Computed values

* ZrPd2Zn3 (P4mm): r2SCAN total magnetic moment per atom 0.1 μB/atom